Compound; Case; Method; Remark; Result
clean Ru(0001); "reaction Hf(NO3)4 → HfN4O12* (with its ring open) at a full inhibitor layer of butanethiol (bound by BuSH → C4H9S* + ½ H2; 5.7 per nm²), less one molecule per cell,, A = 1.57 nm² per cell"; rev-vdW-DF2//r2SCAN+rVV10; "not checked against measurements; from a constrained structure, not a true saddle; the inhibitors move aside, over an unknown barrier; the top may be a constrained point on the way into the layer"; transition-state energy (relative to the separated reactants) -0.60 eV
bare TiN(100) slab; "reaction MoCp2H2 → MoH2(C5H5)* + C5H5* (MoCp2H2 = bis(cyclopentadienyl)dihydridomolybdenum) at a full inhibitor layer of bis(dimethylamino)dimethylsilane (bound by SiMe2(NMe2)2 → SiC4H12N* + C2H6N*; 1.1 per nm²), A = 1.78 nm² per cell"; rev-vdW-DF2//r2SCAN+rVV10; not checked against measurements; "transition-state energy (relative to the separated reactants) 1.98 eV; shift of the transition-state energy by the inhibitor (inhibited less uninhibited surface, each at its best site) 3.66 eV; reaction energy (from the separated reactants to the adsorbed products) 0.22 eV"
a-SiO2 (4.1 OH/nm²); "reaction O-H* + Ru(EtCp)2 → O-Ru(EtCp)* + EtCpH (Ru(EtCp)2 = bis(ethylcyclopentadienyl)ruthenium) at a full inhibitor layer of trimethoxy(phenyl)silane (bound by SiPh(OMe)3 + H* → SiC8H11O2* + CH4O; 2.1 per nm²), less one molecule per cell,, A = 1.45 nm² per cell"; ωB97M-V//r2SCAN+rVV10; "not checked against measurements; one patch of a glass that a learned potential made; the reference layer relaxed to a lower form; the slab has a lower form"; "transition-state energy (relative to the separated reactants) 1.11 eV; activation barrier (from the adsorbed state) 2.20 eV; reaction energy (from the separated reactants to the adsorbed products) 0.44 eV; reaction energy (from the separated reactants to the separated products) 2.05 eV"
clean Mo(110); "reaction MoO2Cl2 → MoO2Cl* + Cl* at a full inhibitor layer of phenol (bound by phenol → C6H5O* + ½ H2; 2.6 per nm²), A = 1.54 nm² per cell"; rev-vdW-DF2//r2SCAN+rVV10; "not checked against measurements; from a constrained structure, not a true saddle"; "transition-state energy (relative to the separated reactants) 0.29 eV; activation barrier (from the adsorbed state) 0.91 eV"
a-Si3N4 with 4.3 NH2/nm² and 4.3 NH/nm²; "reaction Hf(NMe2)4 → HfC8H24N4* (in which the surface's N-Si bond parts; Hf(NMe2)4 = tetrakis(dimethylamido)hafnium), A = 1.16 nm² per cell"; rev-vdW-DF2//r2SCAN+rVV10; "r2SCAN+rVV10 missed its lab check on barriers; its edge-sharing tetrahedra may be unusually reactive; one patch of a glass that a learned potential made; the slab has a lower form"; transition-state energy (relative to the separated reactants) 0.30 eV
a-HfO2 (6.7 OH/nm²); "reaction [C2H5O]* + Ru(EtCp)2 → EtCp* + [C2H5O]Ru(EtCp) (Ru(EtCp)2 = bis(ethylcyclopentadienyl)ruthenium) at a full inhibitor layer of ethanol (bound by EtOH + OH* → C2H5O* + H2O; 5.9 per nm²), less one molecule per cell,, A = 1.19 nm² per cell"; optB88-vdW//r2SCAN+rVV10; "not checked against measurements; from a constrained structure, not a true saddle; one patch of a glass that a learned potential made"; "transition-state energy (relative to the separated reactants) 4.37 eV; activation barrier (from the adsorbed state) 5.52 eV"
clean W(110); "reaction Mo(NMe2)4 → Mo(NMe2)3* + NMe2* (Mo(NMe2)4 = tetrakis(dimethylamido)molybdenum) at a full inhibitor layer of acetic acid (bound by AcOH → C2H3O2* + ½ H2; 7.4 per nm²), A = 1.48 nm² per cell"; optB88-vdW//r2SCAN+rVV10; "not checked against measurements; from a constrained structure, not a true saddle; the inhibitors move aside, over an unknown barrier"; "transition-state energy (relative to the separated reactants) 7.49 eV; activation barrier (from the adsorbed state) 8.20 eV; shift of the transition-state energy by the inhibitor (inhibited less uninhibited surface, each at its best site) 11.65 eV"
a-Al2O3 (7.2 OH/nm²); "reaction O-H* + Mo(PhEt)2 → O-Mo(PhEt)(PhEt·H)* (Mo(PhEt)2 = bis(ethylbenzene)molybdenum) at a full inhibitor layer of acetic acid (bound by AcOH + OH* → C2H3O2* + H2O; 5.4 per nm²), A = 1.11 nm² per cell"; optB88-vdW//r2SCAN+rVV10; "not checked against measurements; an unconfirmed saddle; one patch of a glass that a learned potential made; the reference layer relaxed to a lower form; the slab has a lower form"; "transition-state energy (relative to the separated reactants) 3.61 eV; activation barrier (from the adsorbed state) 4.62 eV; shift of the transition-state energy by the inhibitor (inhibited less uninhibited surface, each at its best site) 3.58 eV"